Ga3AlNAs3 in Amm2, orthorhombic was studied in DFT-PBEsol, where its D(E) averaged from about 0.2 eV below to about 0.2 eV above E_F equals 0.134 states/eV per atom.

PtCu3 in Pm-3m, cubic was studied in AM05, where its D(E) averaged from about 0.2 eV below to about 0.2 eV above E_F equals 0.457 states/eV per atom and its average Fermi velocity equals 5.876 10⁵ m/s.

Ti4Ag in I4/mmm, tetragonal was studied in DFT-r2SCAN, where its D(E) averaged from about 0.2 eV below to about 0.2 eV above E_F equals 1.216 states/eV per atom, its direction-averaged ω_p equals 3.143 eV, its basal-plane Drude plasma energy ħω_p equals 3.074 eV, its intraband plasma energy for polarisation parallel to the c axis equals 3.275 eV, its product of resistivity and electron mean free path, averaged over directions equals 11.95 10⁻¹⁶ Ω m² and its in-plane ρλ product equals 12.91 10⁻¹⁶ Ω m².

Within DFT-r2SCAN, CaRh2TlGe in I4mm, tetragonal (pressure: 5 GPa) is found to have a D(E) averaged from about 0.2 eV below to about 0.2 eV above E_F of 0.378 states/eV per atom.